First-principles data

| crystal | space group | method | result |
|---|---|---|---|
| CrRh4 | I4/mmm | DFT (r2SCAN) | average QTAIM atomic volume of Cr 10.1 Å^3; average QTAIM atomic volume of Rh 14.5 Å^3 |
| Ag2FeTeO6 | P21/c | r2SCAN+U | average QTAIM atomic volume of Ag 15.2 Å^3; average QTAIM atomic volume of Fe 7.6 Å^3; average QTAIM atomic volume of Te 8.3 Å^3; average QTAIM atomic volume of O 11.3 Å^3 |
| MnHf4(PO4)6 | R-3 | r2SCAN+U | average QTAIM atomic volume of Mn 12.3 Å^3; average QTAIM atomic volume of Hf 10.0 Å^3; average QTAIM atomic volume of P 2.8 Å^3; average QTAIM atomic volume of O 16.7 Å^3 |
| Sr2Ir3CuGa4 | P-4m2 | DFT (r2SCAN) | average QTAIM atomic volume of Sr 17.4 Å^3; average QTAIM atomic volume of Ir 26.2 Å^3; average QTAIM atomic volume of Cu 15.9 Å^3; average QTAIM atomic volume of Ga 15.1 Å^3 |
| Ba5PN5 | C2/m | DFT (r2SCAN) | average QTAIM atomic volume of Ba 33.2 Å^3; average QTAIM atomic volume of P 4.0 Å^3; average QTAIM atomic volume of N 18.7 Å^3 |
| YTi4Ir5 | P4/mmm | DFT (r2SCAN) | average QTAIM atomic volume of Y 14.4 Å^3; average QTAIM atomic volume of Ti 8.7 Å^3; average QTAIM atomic volume of Ir 22.0 Å^3 |
| Ba3Al2(PO4)4 | P-1 | DFT (r2SCAN) | average QTAIM atomic volume of Ba 24.3 Å^3; average QTAIM atomic volume of Al 3.5 Å^3; average QTAIM atomic volume of P 2.8 Å^3; average QTAIM atomic volume of O 16.4 Å^3 |
| ScMgAgSn | Pmmm | DFT (r2SCAN) | average QTAIM atomic volume of Sc 12.6 Å^3; average QTAIM atomic volume of Mg 7.1 Å^3; average QTAIM atomic volume of Ag 29.0 Å^3; average QTAIM atomic volume of Sn 33.8 Å^3 |
| Ba2CoGe2O7 | P-421m | r2SCAN+U | average QTAIM atomic volume of Ba 24.9 Å^3; average QTAIM atomic volume of Co 12.0 Å^3; average QTAIM atomic volume of Ge 8.5 Å^3; average QTAIM atomic volume of O 16.7 Å^3 |
| Ac2HfP2N6 | R-3m | DFT (r2SCAN) | average QTAIM atomic volume of Ac 22.1 Å^3; average QTAIM atomic volume of Hf 10.0 Å^3; average QTAIM atomic volume of P 5.3 Å^3; average QTAIM atomic volume of N 14.8 Å^3 |
| LiYCl4 | I41/a | DFT (r2SCAN) | average QTAIM atomic volume of Li 3.7 Å^3; average QTAIM atomic volume of Y 14.0 Å^3; average QTAIM atomic volume of Cl 29.4 Å^3 |
| MgVPt6 | P4/mmm | DFT (r2SCAN) | average QTAIM atomic volume of Mg 5.0 Å^3; average QTAIM atomic volume of V 8.9 Å^3; average QTAIM atomic volume of Pt 17.6 Å^3 |
| Ba2Ru2P2N | C2/m | DFT (r2SCAN) | average QTAIM atomic volume of Ba 25.2 Å^3; average QTAIM atomic volume of Ru 17.5 Å^3; average QTAIM atomic volume of P 22.4 Å^3; average QTAIM atomic volume of N 13.1 Å^3 |
| Sc2MgPd | P4/mmm | DFT (r2SCAN) | average QTAIM atomic volume of Sc 13.6 Å^3; average QTAIM atomic volume of Mg 9.1 Å^3; average QTAIM atomic volume of Pd 36.5 Å^3 |
| KAmSe2 | R-3m | r2SCAN+rVV10 | average QTAIM atomic volume of K 21.5 Å^3; average QTAIM atomic volume of Am 21.5 Å^3; average QTAIM atomic volume of Se 38.3 Å^3 |
| La3Ni2Pd2Ge4 | Immm | DFT (r2SCAN) | average QTAIM atomic volume of La 21.7 Å^3; average QTAIM atomic volume of Ni 14.5 Å^3; average QTAIM atomic volume of Pd 23.4 Å^3; average QTAIM atomic volume of Ge 20.6 Å^3 |
| Eu2Zn2P3 | C2/m | DFT (r2SCAN) | average QTAIM atomic volume of Eu 19.4 Å^3; average QTAIM atomic volume of Zn 14.1 Å^3; average QTAIM atomic volume of P 26.0 Å^3 |
| ordered Hf0.5Zr0.5Ir | Cmcm | DFT (r2SCAN) | average QTAIM atomic volume of Hf 13.4 Å^3; average QTAIM atomic volume of Zr 11.8 Å^3; average QTAIM atomic volume of Ir 23.5 Å^3 |
| Ba2CePaP4 | P2/m | r2SCAN+rVV10 | average QTAIM atomic volume of Ba 27.9 Å^3; average QTAIM atomic volume of Ce 21.2 Å^3; average QTAIM atomic volume of Pa 21.2 Å^3; average QTAIM atomic volume of P 32.6 Å^3 |
| Y8CuIn3 | P63mc | DFT (r2SCAN) | average QTAIM atomic volume of Y 20.4 Å^3; average QTAIM atomic volume of Cu 36.2 Å^3; average QTAIM atomic volume of In 44.4 Å^3 |
| SrRh2Si2 | Fddd | DFT (r2SCAN) | average QTAIM atomic volume of Sr 18.4 Å^3; average QTAIM atomic volume of Rh 22.7 Å^3; average QTAIM atomic volume of Si 16.1 Å^3 |
| Ca2Co12P7 | P-6 | DFT (r2SCAN) | average QTAIM atomic volume of Ca 11.1 Å^3; average QTAIM atomic volume of Co 10.5 Å^3; average QTAIM atomic volume of P 14.2 Å^3 |
| SrCa2Ga2Al2 | R-3m | DFT (r2SCAN) | average QTAIM atomic volume of Sr 21.9 Å^3; average QTAIM atomic volume of Ca 16.8 Å^3; average QTAIM atomic volume of Ga 39.1 Å^3; average QTAIM atomic volume of Al 24.2 Å^3 |
| La5Fe2 | C2/c | DFT (r2SCAN) | average QTAIM atomic volume of La 30.3 Å^3; average QTAIM atomic volume of Fe 27.8 Å^3 |
| CsBiSe2 | R-3m | r2SCAN+rVV10 | average QTAIM atomic volume of Cs 37.6 Å^3; average QTAIM atomic volume of Bi 24.3 Å^3; average QTAIM atomic volume of Se 36.1 Å^3 |
| GdRu2SiP | I4mm | DFT (r2SCAN) | average QTAIM atomic volume of Gd 16.3 Å^3; average QTAIM atomic volume of Ru 17.6 Å^3; average QTAIM atomic volume of Si 13.0 Å^3; average QTAIM atomic volume of P 16.4 Å^3 |
| MgRhIrGa | F-43m | DFT (r2SCAN) | average QTAIM atomic volume of Mg 4.7 Å^3; average QTAIM atomic volume of Rh 18.2 Å^3; average QTAIM atomic volume of Ir 21.8 Å^3; average QTAIM atomic volume of Ga 11.2 Å^3 |
| SrZn2As2 | I4/mmm | DFT (r2SCAN) | average QTAIM atomic volume of Sr 20.3 Å^3; average QTAIM atomic volume of Zn 14.2 Å^3; average QTAIM atomic volume of As 30.0 Å^3 |
| CaPt2Al3 | C2/m | DFT (r2SCAN) | average QTAIM atomic volume of Ca 14.5 Å^3; average QTAIM atomic volume of Pt 37.6 Å^3; average QTAIM atomic volume of Al 8.4 Å^3 |
| C14H15BrN2O2 | C2 | r2SCAN+rVV10 | average QTAIM atomic volume of C 9.2 Å^3; average QTAIM atomic volume of H 6.2 Å^3; average QTAIM atomic volume of O 16.9 Å^3; average QTAIM atomic volume of N 12.5 Å^3; average QTAIM atomic volume of Br 35.5 Å^3 |
| Sr2ZnO3 | C2/c | DFT (r2SCAN) | average QTAIM atomic volume of Sr 16.8 Å^3; average QTAIM atomic volume of Zn 10.6 Å^3; average QTAIM atomic volume of O 15.4 Å^3 |
| YCrIrO6 | P-31c | r2SCAN+U | average QTAIM atomic volume of Y 12.8 Å^3; average QTAIM atomic volume of Cr 7.3 Å^3; average QTAIM atomic volume of Ir 10.7 Å^3; average QTAIM atomic volume of O 12.9 Å^3 |